Calculated properties

crystal; space group; case; functional; result; observed
Hg2CdS3; Cc; -; AMSET without the carriers' screening of phonons (r2SCAN's bands fitted to HSE06's, with spin-orbit coupling); "electron mobility at 600 K (AMSET) 161 cm² V⁻¹ s⁻¹; (S²σ)_max (n-type, T = 600 K, AMSET) 3.2 μW/(cm K²); AMSET-predicted Seebeck coefficient α at 600 K for 10¹⁹ cm⁻³ electron doping -127 uV/K; ZT at optimal n-type doping (T = 600 K, assumed κL) 0.17; electron drift mobility along the second-best axis at T = 600 K from AMSET 159 cm² V⁻¹ s⁻¹; intrinsic electron–polar-phonon scattering rate at 600 K 88.3 per ps"; -
In2GeSe; I-42d; -; DFT-r2SCAN; K0 48 GPa; -
Li6Y(BO3)3; P21/c; -; DFT-r2SCAN; "shear modulus 43 GPa; Young's modulus 111 GPa"; -
hexagonal CaGaSn; P63/mmc, #194; -; DFT-r2SCAN; net spin moment 0.00 μ_B/atom; -
Sr6ZrO8; Fm-3m; -; r2SCAN, at 300 K with vibrations; r2SCAN volume at 300 K including vibrational effects 17.62 Å³ per atom; -
fcc Cu; -; (331) surface; DFT-r2SCAN; E_vac − EF 4.45 eV; Cu (fcc, Fm-3m): work function 4.65 eV (polycrystal, photoelectric)
gamma-MgAgSb; -; -; DFT-r2SCAN; "rms electron velocity at the Fermi level 6.64 10⁵ m/s; plasma frequency along the a axis 2.51 eV; unscreened plasma frequency along b 2.51 eV; unscreened plasma frequency along c 2.51 eV"; -
tetragonal TaAl2; I41/amd, #141; -; DFT-r2SCAN; "shear modulus 90 GPa; Young's modulus 224 GPa"; -